r²SCAN+rVV10 run on monolayer α-In2Se3 (octahedral In down) on TiS2 finished: unrelaxed W_sep = 0.248 J/m2, equilibrium interlayer distance deq = 3.28 Å, work function Φ of the contact = 5.998 eV, sheet-induced vacuum level shift = -1.507 eV
r²SCAN+rVV10 run on 1L PdSe2 on a Pb(111) electrode finished: unrelaxed W_sep = 0.474 J/m2, equilibrium interlayer distance deq = 2.932 Å, work function Φ of the contact = 3.895 eV, sheet-induced vacuum level shift = 0.594 eV
r²SCAN+rVV10 run on 1L WSSe (Se side down) on an In(001) electrode finished: unrelaxed W_sep = 0.368 J/m2, equilibrium interlayer distance deq = 3.371 Å, work function Φ of the contact = 4.063 eV, sheet-induced vacuum level shift = 0.775 eV
r²SCAN+rVV10 run on monolayer Sb2Te3 on Pb(111) finished: unrelaxed W_sep = 0.434 J/m2, equilibrium interlayer distance deq = 3.219 Å, work function Φ of the contact = 3.880 eV, sheet-induced vacuum level shift = 0.354 eV